{"compound": "ordered Cs0.5K2.5As", "space_group": "No. 156", "method": "DFT (r2SCAN)", "elastic constant C33 [GPa]": 27.68, "elastic constant C44 [GPa]": 4.76, "Poisson's ratio (Hill average)": 0.307, "longitudinal speed of sound in a polycrystal [km/s]": 2.965, "transverse speed of sound in a polycrystal [km/s]": 1.563, "elastic Debye temperature [K]": 153.2}
{"compound": "CdZn2Te3", "space_group": "No. 156", "method": "DFT (PBEsol)", "elastic constant C33 [GPa]": 85.76, "elastic constant C44 [GPa]": 16.56, "Poisson's ratio (Hill average)": 0.316, "longitudinal speed of sound in a polycrystal [km/s]": 3.534, "transverse speed of sound in a polycrystal [km/s]": 1.832, "elastic Debye temperature [K]": 196.5}
{"compound": "BaRu2SbP", "space_group": "I4mm", "method": "hybrid DFT (HSE06)", "elastic constant C33 [GPa]": 75.42, "elastic constant C44 [GPa]": 35.76, "Poisson's ratio (Hill average)": 0.266, "longitudinal speed of sound in a polycrystal [km/s]": 4.292, "transverse speed of sound in a polycrystal [km/s]": 2.425, "elastic Debye temperature [K]": 286.3}
{"compound": "Co2WSi3", "space_group": "No. 115", "method": "DFT (r2SCAN)", "elastic constant C33 [GPa]": 371.9, "elastic constant C44 [GPa]": 106.5, "Poisson's ratio (Hill average)": 0.276, "longitudinal speed of sound in a polycrystal [km/s]": 6.811, "transverse speed of sound in a polycrystal [km/s]": 3.790, "elastic Debye temperature [K]": 529.0}
{"compound": "ScHfBi", "space_group": "No. 129", "method": "DFT (r2SCAN)", "elastic constant C33 [GPa]": 162.4, "elastic constant C44 [GPa]": 24.73, "Poisson's ratio (Hill average)": 0.322, "longitudinal speed of sound in a polycrystal [km/s]": 3.569, "transverse speed of sound in a polycrystal [km/s]": 1.828, "elastic Debye temperature [K]": 211.1}
{"compound": "Hf2Rh2GaAl", "space_group": "No. 187", "method": "DFT (PBEsol)", "elastic constant C33 [GPa]": 160.4, "elastic constant C44 [GPa]": 35.28, "Poisson's ratio (Hill average)": 0.359, "longitudinal speed of sound in a polycrystal [km/s]": 4.443, "transverse speed of sound in a polycrystal [km/s]": 2.086, "elastic Debye temperature [K]": 277.3}
{"compound": "HgScAu", "space_group": "No. 189", "method": "DFT (PBEsol)", "elastic constant C33 [GPa]": 96.46, "elastic constant C44 [GPa]": 37.69, "Poisson's ratio (Hill average)": 0.364, "longitudinal speed of sound in a polycrystal [km/s]": 3.404, "transverse speed of sound in a polycrystal [km/s]": 1.575, "elastic Debye temperature [K]": 196.1}
{"compound": "Hf2Zr2C3O", "space_group": "No. 166", "system": "at p = 15 GPa", "method": "DFT (PBEsol)", "elastic constant C33 [GPa]": 476.0, "elastic constant C44 [GPa]": 211.5, "Poisson's ratio (Hill average)": 0.237, "longitudinal speed of sound in a polycrystal [km/s]": 7.169, "transverse speed of sound in a polycrystal [km/s]": 4.207, "elastic Debye temperature [K]": 613.0}
{"compound": "CoSnH6", "space_group": "R-3", "method": "DFT (r2SCAN)", "elastic constant C33 [GPa]": 130.0, "elastic constant C44 [GPa]": 31.08, "Poisson's ratio (Hill average)": 0.178, "longitudinal speed of sound in a polycrystal [km/s]": 4.308, "transverse speed of sound in a polycrystal [km/s]": 2.696, "elastic Debye temperature [K]": 438.9}
{"compound": "MgGeS2", "space_group": "P4/mmm", "method": "GAM", "elastic constant C33 [GPa]": 117.5, "elastic constant C44 [GPa]": 39.02, "Poisson's ratio (Hill average)": 0.210, "longitudinal speed of sound in a polycrystal [km/s]": 5.788, "transverse speed of sound in a polycrystal [km/s]": 3.508, "elastic Debye temperature [K]": 426.9}
{"compound": "GaS", "space_group": "No. 164", "method": "rev-vdW-DF2", "elastic constant C33 [GPa]": 31.95, "elastic constant C44 [GPa]": 10.72, "Poisson's ratio (Hill average)": 0.238}
{"compound": "BaLuTe2Cl", "space_group": "P4/mmm", "method": "hybrid DFT (HSE06)", "elastic constant C33 [GPa]": 102.1, "elastic constant C44 [GPa]": 13.94, "Poisson's ratio (Hill average)": 0.275, "longitudinal speed of sound in a polycrystal [km/s]": 3.567, "transverse speed of sound in a polycrystal [km/s]": 1.988, "elastic Debye temperature [K]": 200.8}
{"compound": "WRu8", "space_group": "No. 139", "method": "DFT (r2SCAN)", "elastic constant C33 [GPa]": 483.7, "elastic constant C44 [GPa]": 235.2, "Poisson's ratio (Hill average)": 0.276, "longitudinal speed of sound in a polycrystal [km/s]": 6.522, "transverse speed of sound in a polycrystal [km/s]": 3.628, "elastic Debye temperature [K]": 501.4}
{"compound": "VMoPd8", "space_group": "No. 83", "method": "DFT (PBEsol)", "elastic constant C33 [GPa]": 302.1, "elastic constant C44 [GPa]": 121.8, "Poisson's ratio (Hill average)": 0.329, "longitudinal speed of sound in a polycrystal [km/s]": 5.425, "transverse speed of sound in a polycrystal [km/s]": 2.741, "elastic Debye temperature [K]": 376.8}
{"compound": "ZnGa2GeO6", "space_group": "No. 146", "system": "keeping the ZnIn2GeO6 lattice", "method": "DFT (PBEsol)", "elastic constant C33 [GPa]": 31.94, "elastic constant C44 [GPa]": 19.85, "Poisson's ratio (Hill average)": 0.040, "longitudinal speed of sound in a polycrystal [km/s]": 3.623, "transverse speed of sound in a polycrystal [km/s]": 2.508, "elastic Debye temperature [K]": 362.6}
{"compound": "NaLuAg2Cl6", "space_group": "R3", "system": "at 6 GPa", "method": "DFT (PBEsol)", "elastic constant C33 [GPa]": 71.23, "elastic constant C44 [GPa]": 2.33, "Poisson's ratio (Hill average)": 0.477, "longitudinal speed of sound in a polycrystal [km/s]": 3.573}
{"compound": "Au7Ni", "space_group": "No. 139", "method": "hybrid DFT (HSE06)", "elastic constant C33 [GPa]": 168.9, "elastic constant C44 [GPa]": 38.21, "Poisson's ratio (Hill average)": 0.429, "longitudinal speed of sound in a polycrystal [km/s]": 3.180, "transverse speed of sound in a polycrystal [km/s]": 1.123, "elastic Debye temperature [K]": 148.6}
{"compound": "NaMgSbI6", "space_group": "No. 149", "method": "DFT (PBEsol)", "elastic constant C33 [GPa]": 19.25, "elastic constant C44 [GPa]": 5.08, "Poisson's ratio (Hill average)": 0.316, "longitudinal speed of sound in a polycrystal [km/s]": 2.297, "transverse speed of sound in a polycrystal [km/s]": 1.192, "elastic Debye temperature [K]": 118.3}
{"compound": "SiI3", "space_group": "No. 148", "method": "HSE06+D3", "elastic constant C33 [GPa]": 9.02, "elastic constant C44 [GPa]": 1.51, "Poisson's ratio (Hill average)": 0.256}
{"compound": "CoNi3GeSi3", "space_group": "No. 146", "method": "DFT (PBEsol)", "elastic constant C33 [GPa]": 299.1, "elastic constant C44 [GPa]": 66.67, "Poisson's ratio (Hill average)": 0.344, "longitudinal speed of sound in a polycrystal [km/s]": 6.372, "transverse speed of sound in a polycrystal [km/s]": 3.107, "elastic Debye temperature [K]": 463.3}
{"compound": "PtNi2CuRu4", "space_group": "No. 99", "method": "DFT (r2SCAN)", "elastic constant C33 [GPa]": 317.8, "elastic constant C44 [GPa]": 178.3, "Poisson's ratio (Hill average)": 0.313, "longitudinal speed of sound in a polycrystal [km/s]": 5.803, "transverse speed of sound in a polycrystal [km/s]": 3.029, "elastic Debye temperature [K]": 431.3}
{"compound": "Pt4Cu3", "space_group": "No. 139", "method": "DFT (PBEsol)", "elastic constant C33 [GPa]": 253.9, "elastic constant C44 [GPa]": 105.1, "Poisson's ratio (Hill average)": 0.353, "longitudinal speed of sound in a polycrystal [km/s]": 4.418, "transverse speed of sound in a polycrystal [km/s]": 2.103, "elastic Debye temperature [K]": 295.9}
{"compound": "W3MoS6Se2", "space_group": "No. 156", "method": "rVV10", "elastic constant C33 [GPa]": 57.02, "elastic constant C44 [GPa]": 14.10, "Poisson's ratio (Hill average)": 0.235}
{"compound": "ordered Sr0.25Ca0.75Au", "space_group": "No. 156", "method": "hybrid DFT (HSE06)", "elastic constant C33 [GPa]": 17.58, "elastic constant C44 [GPa]": 9.33, "Poisson's ratio (Hill average)": 0.358, "longitudinal speed of sound in a polycrystal [km/s]": 2.390, "transverse speed of sound in a polycrystal [km/s]": 1.124, "elastic Debye temperature [K]": 119.8}
{"compound": "BaHOBr", "space_group": "No. 186", "method": "DFT (r2SCAN)", "elastic constant C33 [GPa]": 57.50, "elastic constant C44 [GPa]": 5.58, "Poisson's ratio (Hill average)": 0.350, "longitudinal speed of sound in a polycrystal [km/s]": 3.291, "transverse speed of sound in a polycrystal [km/s]": 1.580, "elastic Debye temperature [K]": 184.1}
{"compound": "ZrPt4Se8Te2", "space_group": "No. 156", "method": "r2SCAN+D3(BJ)", "elastic constant C33 [GPa]": 29.79, "elastic constant C44 [GPa]": 21.87, "Poisson's ratio (Hill average)": 0.234}
{"compound": "Pd2NiSn", "space_group": "P4/nmm", "method": "DFT (r2SCAN)", "elastic constant C33 [GPa]": 195.8, "elastic constant C44 [GPa]": 72.29, "Poisson's ratio (Hill average)": 0.379, "longitudinal speed of sound in a polycrystal [km/s]": 4.623, "transverse speed of sound in a polycrystal [km/s]": 2.043, "elastic Debye temperature [K]": 279.1}
{"compound": "CaCo2Pb2", "space_group": "No. 139", "method": "DFT (PBEsol)", "elastic constant C33 [GPa]": 117.0, "elastic constant C44 [GPa]": 21.41, "Poisson's ratio (Hill average)": 0.360, "longitudinal speed of sound in a polycrystal [km/s]": 3.391, "transverse speed of sound in a polycrystal [km/s]": 1.584, "elastic Debye temperature [K]": 193.4}
{"compound": "Hf2RuAl3", "space_group": "No. 194", "method": "DFT (r2SCAN)", "elastic constant C33 [GPa]": 298.5, "elastic constant C44 [GPa]": 117.7, "Poisson's ratio (Hill average)": 0.238, "longitudinal speed of sound in a polycrystal [km/s]": 5.662, "transverse speed of sound in a polycrystal [km/s]": 3.321, "elastic Debye temperature [K]": 429.0}
{"compound": "Ti4GaC2O", "space_group": "P-6m2", "method": "DFT (PBEsol)", "elastic constant C33 [GPa]": 355.3, "elastic constant C44 [GPa]": 124.0, "Poisson's ratio (Hill average)": 0.207, "longitudinal speed of sound in a polycrystal [km/s]": 8.237, "transverse speed of sound in a polycrystal [km/s]": 5.008, "elastic Debye temperature [K]": 729.5}
{"compound": "Pb4S3", "space_group": "No. 166", "method": "DFT (PBEsol)", "elastic constant C33 [GPa]": 76.33, "elastic constant C44 [GPa]": 22.34, "Poisson's ratio (Hill average)": 0.348, "longitudinal speed of sound in a polycrystal [km/s]": 2.921, "transverse speed of sound in a polycrystal [km/s]": 1.410, "elastic Debye temperature [K]": 158.7}
{"compound": "Mg3Pt2In2", "space_group": "No. 166", "method": "DFT (r2SCAN)", "elastic constant C33 [GPa]": 151.8, "elastic constant C44 [GPa]": 27.70, "Poisson's ratio (Hill average)": 0.364, "longitudinal speed of sound in a polycrystal [km/s]": 3.969, "transverse speed of sound in a polycrystal [km/s]": 1.836, "elastic Debye temperature [K]": 230.0}